DFT results

r2SCAN predicts that rhombohedral MoV2Si5C8 in R3m, rhombohedral has a heat of formation of -0.05 eV per atom.

PBEsol predicts that BaAg2GeS3Se in P21 (-3% biaxial strain in the (100) plane) has a volume of 23.4 Å^3/atom.